Zr3InC in Pm-3m by LDA -> ΔHf -0.64 eV atom⁻¹
AsSeBr in P63mc by PET-OMat-S+D3(BJ) (machine-learned potential) -> ΔHf -0.40 eV atom⁻¹
MgCo3Mn6O16 in P3m1 by r²SCAN (remark: not the ground state) -> ΔHf -1.93 eV atom⁻¹
ordered Cs₀.₂₅Rb₀.₅K₀.₂₅H in Cmmm by LDA -> ΔHf -0.28 eV atom⁻¹
Mg₂WAu₃ in P4/mmm by MACE-MPA-0 (machine-learned potential) -> ΔHf -0.14 eV atom⁻¹
ordered BeHg₀.₅Zn₀.₅Se₂ in P3m1 by r²SCAN -> ΔHf -0.65 eV atom⁻¹
MnFe2Co in R-3m by PBEsol (remark: doubtful) -> ΔHf 0.04 eV atom⁻¹
Hf₃Zn₂In in P4/mmm by WC (remark: doubtful: it includes the strain energy of another functional's geometry) -> ΔHf -0.20 eV atom⁻¹
In₂BAlAs₄ in R3m by rev-vdW-DF2 (remark: doubtful: it includes the strain energy of another functional's geometry) -> ΔHf 0.02 eV atom⁻¹
ordered W₀.₅Mo₀.₅Si in Imm2 by r²SCAN -> ΔHf -0.15 eV atom⁻¹
ScBiO₄ in P2/c by TPSS (remark: doubtful: it includes the strain energy of another functional's geometry) -> ΔHf -1.98 eV atom⁻¹
ScZn₃GaSe₆ in R3m by LDA -> ΔHf -0.82 eV atom⁻¹